Simulation summary

## gas-phase DEA reaction SbF2 + e⁻ → SbF + F⁻
ωB97M-V//ωB97X-D3(BJ) results
remark: not checked against measurements
thermochemical threshold energy at 0 K: 1.17 eV

## reaction RuCp2* → Ru(Cp)* + (Cp)* on Ru(0001)
RPBE//rev-vdW-DF2 results
remark: the saddle is mainly another motion than the bond's breaking; the reactant is unbound in this method, so this means little
activation barrier from the adsorbed reactant: 1.25 eV

## reaction Ni(dmap)* → Ni* + dmap* on Ni-terminated δ-Ni2Si(100) (axes b < a < c), dmap: 1-dimethylamino-2-propoxide
harmonic transition-state theory on rev-vdW-DF2 results
remark: this method missed its lab check on barriers
log10 of the forward rate constant in s⁻¹ (200 °C): 0.4
log10 of the forward rate constant in s⁻¹ (300 °C): 2.7
log10 of the forward rate constant in s⁻¹ (400 °C): 4.4
log10 of the backward rate constant in s⁻¹ (300 °C, per site at unit coverages): 2.1

## interstitial H in amorphous In-Ga-Zn oxide (In:Ga:Zn = 2:1:2), charge -1, as a hydroxyl whose O is bonded to Zn at 2.10 Å, In at 2.19 Å, In at 2.19 Å, with the next O 1.67 Å from H
DFT (r2SCAN) results
remark: a learned potential made the glass; this method's wavenumbers just missed their lab check
harmonic O-H stretch wavenumber: 3081 cm-1
O-H bond length: 0.995 Å
Bader charge of H: 0.61 e